First-principles data

When the aqueous species Rh(NH<sub>3</sub>)<sub>2</sub>(H<sub>2</sub>O)<sub>4</sub>³⁺ (six-coordinate octahedral, total spin 0) is calculated with ωB97M-V/SMD//B3LYP-D4 with no outer waters, the Wiberg bond order between rhodium and the ammonia nitrogen is 0.53, the lowest Rh–O(H2O) WBI is 0.28 and the highest WBI among the Rh–H2O bonds is 0.35.